| compound | symmetry | system | method | lattice thermal conductivity within one 100 nm grain (a) [W/(m K)] | lattice thermal conductivity within one 100 nm grain (b) [W/(m K)] | lattice thermal conductivity within one 100 nm grain (c) [W/(m K)] |
|---|---|---|---|---|---|---|
| tetragonal Rb4SiTe4 | P42/nmc | for T = 300 K | r2SCAN+rVV10 | 0.51 | 0.51 | 0.49 |
| Cd2Zn2Te3Se | C2 | at 300 K | r2SCAN+rVV10 | 2.2 | 2.4 | 2.4 |